Calculated properties

* HfZr7O4 [Cm]: r2SCAN mean Zr–neighbor distance (3 nearest neighbors) 2.294 Å, mean Hf–neighbor distance (3 nearest neighbors) 2.267 Å